Calculated properties

Compound; Space group; System; Theory; Calculated minimum direct energy gap [eV]
Sr2HgAsSb(110) slab; No. 36; slab thickness = 8.8 Å; HSEsol; 1.058
BaSrPtO3(100) slab; No. 12; slab thickness = 12.9 Å; AM05; 0.755
CdC4N2H4Cl2; No. 12; -; HISS; 4.731
Zr4SnSe10; C2/m; sheet, 1 layer; HSE12s; 1.346